Calculated properties

When the reaction cyclo[CH(SiCl2)CHCHCHCH]* → cyclo[CH(SiCl)CHCHCHCH]* + Cl* on Si/Ti-terminated C54-TiSi2(131) (axes a < b < c) is calculated with harmonic transition-state theory on r2SCAN+rVV10//rev-vdW-DF2 (remark: the same calculation in rev-vdW-DF2 missed its lab check on barriers; the saddle has no imaginary mode on a rigid slab; the barrier may be too low, as DFT didn't follow the whole path), the log10 of the forward rate constant in s⁻¹ (200 °C) is 11.1, the log10 of the forward rate constant in s⁻¹ (300 °C) is 11.4, the log10 of the forward rate constant in s⁻¹ (400 °C) is 11.6 and the log10 of the backward rate constant in s⁻¹ (300 °C, per site at unit coverages) is 6.6.
When cyclo[C(O)CCHCHCCCH2CH2](ads) → CHCHCC(O)CH2CH2CC(ads) on Ir(100) is calculated with harmonic transition-state theory on rev-vdW-DF2 (remark: this method missed its lab check on barriers), the log10 of the forward rate constant in s⁻¹ (200 °C) is 4.2, the log10 of the forward rate constant in s⁻¹ (300 °C) is 5.8, the log10 of the forward rate constant in s⁻¹ (400 °C) is 7.0 and the log10 of the backward rate constant in s⁻¹ (300 °C) is -0.9.